Calculated properties

crystal, system, theory, remark, "energy of the transition state less that on the clean surface, both relative to the gas [eV]"
decomposition of surface-bound SiF₄ to surface-bound SiF₃ and F on Mo(321) with 16.2 coadsorbed Si atoms per nm², 1.11 nm² surface supercell, optB88-vdW//rev-vdW-DF2, the same calculation in rev-vdW-DF2 missed its lab check on clean surfaces' barriers; the clean surface's value is doubtful; it binds differently on the clean surface, 1.03
reaction Ru(EtCp)(dmpd)* → Ru(CH3C(CH)CHC(CH2)CH3)(EtCp)* + H* on Ru(0001) precovered with 7.5 NH per nm², "1.59 nm² cell, dmpd: 2,4-dimethylpentadienyl", optB88-vdW//rev-vdW-DF2, the same calculation in rev-vdW-DF2 missed its lab check on clean surfaces' barriers; it binds differently on the clean surface, 0.76